Crystal & Symmetry & System & Method & Remark & Result \\
\hline
CdI2-type PdTe₂ & - & Pd-site Fe, 1 in 9 & DFT (r2SCAN) & - & electronic DOS in a window of about ±0.4 eV centered on the Fermi energy 0.443 states/eV per atom \\
ordered Ge₂.₅Si₄.₅C & Pmm2 & neutral Ge vacancy (next to 2 C and 2 Si), 32-atom cell & r²SCAN+SOC & - & electronic DOS in a window of about ±0.4 eV centered on the Fermi energy 0.121 states/eV per atom \\
Hf6 Mn1 Sn2 & P-62m & Sn-site Bi, 1 in 6 & DFT (PBEsol) & - & electronic DOS in a window of about ±0.4 eV centered on the Fermi energy 0.888 states/eV per atom \\
Au3 Ba2 Sb4 Sn1 & C222 & Ba-site Y, 1 in 6 & DFT (r2SCAN) & - & electronic DOS in a window of about ±0.4 eV centered on the Fermi energy 0.295 states/eV per atom \\
Al1 Sr1 & Cmcm & neutral Al vacancy (4-fold site), 32-atom cell & rMS-RPBEl & - & electronic DOS in a window of about ±0.4 eV centered on the Fermi energy 0.667 states/eV per atom \\
Ca1 Ga2 Sn1 & Pnma & Sn-site Bi, 1 in 8 & DFT-LDA & doubtful & electronic DOS in a window of about ±0.4 eV centered on the Fermi energy 0.298 states/eV per atom \\
Al1 Cu1 Hf1 Ir1 & F-43m & Hf-site vanadium, 1 in 8 & mBEEF & - & electronic DOS in a window of about ±0.4 eV centered on the Fermi energy 0.531 states/eV per atom \\
La1 N1 Ni1 Si1 & P4/nmm & N-site O, 1 in 8 & DFT (r2SCAN) & - & electronic DOS in a window of about ±0.4 eV centered on the Fermi energy 0.438 states/eV per atom \\
Nb1 S1 Se1 Sn1 Te2 & Pm & - & LAK & - & electronic DOS in a window of about ±0.4 eV centered on the Fermi energy 0.311 states/eV per atom \\
N2 Nb1 Y1 & P6₃/mmc & Nb-site Ta, 1 in 8 & hybrid DFT (HSE06) & doubtful: the average over energy may be far from the value at the Fermi level itself, and can even change the other way & electronic DOS in a window of about ±0.4 eV centered on the Fermi energy 0.010 states/eV per atom \\
Ag1 Nb1 Pd14 & P4/mmm & Pd-site Zn (site 1 of 5), 1 in 28 & DFT (PBEsol) & - & electronic DOS in a window of about ±0.4 eV centered on the Fermi energy 1.026 states/eV per atom \\
Ga1 Pt1 Rh2 Sc4 & R-3m & neutral Sc vacancy (14-fold site), 32-atom cell & r²SCAN+SOC & - & electronic DOS in a window of about ±0.4 eV centered on the Fermi energy 0.489 states/eV per atom \\
C4 Hf5 N2 Zr1 & P3m1 & neutral C vacancy (site 3 of 4), 48-atom cell & SCAN+rVV10 & - & electronic DOS in a window of about ±0.4 eV centered on the Fermi energy 0.200 states/eV per atom \\
Fe2 Mn1 Ti3 & P4/mmm & Mn-site Ni, 1 in 4 & DFT (r2SCAN) & - & electronic DOS in a window of about ±0.4 eV centered on the Fermi energy 0.408 states/eV per atom; spin polarization around the Fermi energy 0.91 %; total magnetization of the cell 0.110 Bohr magnetons; largest local magnetic moment (spin contribution) 0.089 Bohr magnetons \\
α-Sr₂VO₄ & I4/mmm & vanadium-site Cu, 1 in 5 & DFT (PBEsol) & - & electronic DOS in a window of about ±0.4 eV centered on the Fermi energy 0.357 states/eV per atom; spin polarization around the Fermi energy 15.94 %; total magnetization of the cell 2.017 Bohr magnetons; largest local magnetic moment (spin contribution) 0.430 Bohr magnetons \\
Bi2 Mn1 Sc6 & P-62m & Bi-site Si, 16.7% Si & DFT (PBEsol) & - & electronic DOS in a window of about ±0.4 eV centered on the Fermi energy 0.813 states/eV per atom \\
Ag4 Cu1 Pd5 & Amm2 & - & DFT (PBEsol) & - & electronic DOS in a window of about ±0.4 eV centered on the Fermi energy 0.674 states/eV per atom; alloy formation enthalpy from the I4/mmm parent compounds Ag₂Cu₃ and Ag₂Pd₃ -27.13 meV/atom \\
Ti8CN4 & P-4m2 & Sn substituting for Ti (site 1 of 4), 1 in 16 & DFT (PBEsol) & - & electronic DOS in a window of about ±0.4 eV centered on the Fermi energy 0.556 states/eV per atom \\
hexagonal WC & P-6m2 & Pb substituting for W, 1 in 18 & r²SCAN+SOC & - & electronic DOS in a window of about ±0.4 eV centered on the Fermi energy 0.185 states/eV per atom \\
Mo1 Nb1 S10 Ta3 & Cm & - & r²SCAN+D3(BJ) & doubtful: the average over energy may be far from the value at the Fermi level itself, and can even change the other way & electronic DOS in a window of about ±0.4 eV centered on the Fermi energy 0.516 states/eV per atom \\
Fe2 Mn1 Ni7 Pd2 & P-4m2 & Pd-site Au, 1 in 8 & r²SCAN+rVV10 & - & electronic DOS in a window of about ±0.4 eV centered on the Fermi energy 0.552 states/eV per atom; spin polarization around the Fermi energy -49.62 %; total magnetization of the cell 63.72 Bohr magnetons; largest local magnetic moment (spin contribution) 3.884 Bohr magnetons \\
Ta3NbV2C6 & P4mm & neutral C vacancy (next to 1 Nb and 5 Ta), 48-atom cell & SCAN+rVV10 & - & electronic DOS in a window of about ±0.4 eV centered on the Fermi energy 0.435 states/eV per atom \\
Al3 Hf1 Ni4 & R-3m & neutral Ni vacancy (next to 5 Al, 3 Hf and 6 Ni), 32-atom cell & HSE12 & - & electronic DOS in a window of about ±0.4 eV centered on the Fermi energy 0.341 states/eV per atom \\
Ir1 Ni2 Ru4 & P3m1 & Ru-site Pt (site 5 of 8), 12.5% Pt & hybrid DFT (HSE06) & - & electronic DOS in a window of about ±0.4 eV centered on the Fermi energy 0.722 states/eV per atom \\
Al1 C2 In1 V4 & P-6m2 & In-site Ga, 1 in 4 & MS-PBEl & - & electronic DOS in a window of about ±0.4 eV centered on the Fermi energy 0.594 states/eV per atom \\
C2 Hf1 Ta1 & R-3m & neutral Hf vacancy, 28-atom cell & TPSS & - & electronic DOS in a window of about ±0.4 eV centered on the Fermi energy 0.208 states/eV per atom \\
B1 Mn1 & I4₁/amd & - & SCAN+rVV10 & - & electronic DOS in a window of about ±0.4 eV centered on the Fermi energy 0.367 states/eV per atom; spin polarization around the Fermi energy 9.66 %; largest local magnetic moment (spin contribution) 2.281 Bohr magnetons \\
As1 Ca2 N1 Zn1 & P4/mmm & As-site Sb, 1 in 6 & hybrid DFT (HSE06) & - & electronic DOS in a window of about ±0.4 eV centered on the Fermi energy 0.060 states/eV per atom \\
Cu1 Mg1 P1 & P6₃/mmc & Mg-site Ga, 1 in 24 & DFT (PBEsol) & - & electronic DOS in a window of about ±0.4 eV centered on the Fermi energy 0.113 states/eV per atom \\
Al5 Mg1 Pt1 & P4/mmm & neutral Al antisite on the Mg site, 28-atom cell & OFR2 & - & electronic DOS in a window of about ±0.4 eV centered on the Fermi energy 0.341 states/eV per atom \\
Au7Ag2 & P-31m & neutral Au vacancy (next to 2 Ag and 10 Au), 27-atom cell & HISS & doubtful & electronic DOS in a window of about ±0.4 eV centered on the Fermi energy 0.278 states/eV per atom \\
Cu1 In5 Ni6 & P-6m2 & In-site Zn (site 2 of 4), 1 in 15 & r²SCAN+rVV10 & - & electronic DOS in a window of about ±0.4 eV centered on the Fermi energy 0.532 states/eV per atom \\